[r²SCAN+rVV10 with HSE06 band edges] Co2MnGa(111)/BaTiSi3O9(0001) (remark: this method failed a lab check: a barrier's change between two metals on one substrate): electron barrier height = 1.22 eV, hole barrier height = 3.85 eV
[r²SCAN with HSE06 band edges] yttrium monotelluride/4H-SiC(000-1) interface (remark: this method failed its lab check): electron barrier height = 2.48 eV, hole barrier height = 0.66 eV
[r²SCAN+rVV10 with HSE06 band edges] R-3m Bi(01-12) on C2/c SrSiO3(10-1) (remark: this method failed a lab check: a barrier's change between two metals on one substrate): electron barrier height = 2.10 eV, hole barrier height = 4.36 eV
[r²SCAN+rVV10 with HSE06 band edges] FeNi3(100)/barium telluride (100) (remark: this method failed a lab check: a barrier's change between two metals on one substrate): electron barrier height = 0.10 eV, hole barrier height = 1.95 eV
[r²SCAN with HSE06 band edges] beryllium/InAlP2(110) interface (remark: this method failed a lab check: a barrier's change between two contacts on one III–V crystal; this method failed a lab check: a barrier's change between two nitrides or other such compounds on Si or Ge): electron barrier height = 0.97 eV, hole barrier height = 1.26 eV
[r²SCAN+rVV10 with HSE06 band edges] Ni2In3(01-11)/gallium germanium telluride (0001) (remark: this method failed a lab check: a barrier's change between two metals on one substrate): electron barrier height = 0.17 eV, hole barrier height = 0.63 eV
[r²SCAN with HSE06 band edges] lead/CdZnTe2(001) interface (remark: this method failed a lab check: a barrier's change between two contacts on one III–V crystal; this method failed a lab check: a barrier's change between two nitrides or other such compounds on Si or Ge): electron barrier height = 0.67 eV, hole barrier height = 0.81 eV
[r²SCAN with hybrid band edges] Si0.8In0.2O1.9/4H-SiC interface (remark: a learned potential made the glass; this method failed a lab check: barrier for electrons): ΔE_c (Si0.8In0.2O1.9 relative to 4H-SiC) = 0.949 eV